DFT results

AgMgSn2Te4 (space group P2/m)
functional: r2SCAN+rVV10
states at Fermi level with spin-orbit coupling: 0.20 per eV per atom

Ga4Pt3Y (space group P4/mmm)
functional: r2SCAN
states at Fermi level with spin-orbit coupling: 0.47 per eV per atom

TeSe2 (space group Cmmm)
functional: r2SCAN+rVV10
states at Fermi level with spin-orbit coupling: 0.14 per eV per atom

NpScLi2S4 (space group P2/m)
functional: r2SCAN
states at Fermi level with spin-orbit coupling: 0.03 per eV per atom

PbNaN (space group P-1)
functional: r2SCAN
states at Fermi level with spin-orbit coupling: 0.49 per eV per atom

CuPt3 (space group R-3m)
functional: r2SCAN
states at Fermi level with spin-orbit coupling: 1.08 per eV per atom
cohesive energy with spin-orbit coupling: 4.92 eV/atom

Ta2VSb (space group Ama2)
functional: r2SCAN
states at Fermi level with spin-orbit coupling: 0.33 per eV per atom

TiTaPd4 (space group P4/mmm)
functional: r2SCAN
states at Fermi level with spin-orbit coupling: 0.33 per eV per atom

MnPd15Sn4 (space group P4/mmm)
functional: r2SCAN
states at Fermi level with spin-orbit coupling: 0.43 per eV per atom

Y3Pd2PtSn3 (space group P-62m)
functional: r2SCAN
states at Fermi level with spin-orbit coupling: 0.33 per eV per atom

Ga3PtY3 (space group C2/m)
functional: r2SCAN
states at Fermi level with spin-orbit coupling: 0.47 per eV per atom

SnAg4Mg5 (space group P4/mmm)
functional: r2SCAN
states at Fermi level with spin-orbit coupling: 0.27 per eV per atom